Computed values

At the DD-PBE0 on HSE06 geometries level, B on Si's site next to interstitial Mn in diamond cubic Si [Fd-3m] (charge +1, spin 5/2, about C3v symmetry, nucleus: Si with 1 B at 2.09 Å and 3 Si at 2.39 Å, 4.3 Å from the atom with the most spin) (remark: the isotropic part lacks core polarization) shows a ²⁹Si isotropic hf coupling (Axx + Ayy + Azz)/3 of -6.63 MHz and an anisotropic ²⁹Si hyperfine constant b (A∥ = a + 2b) of -0.65 MHz.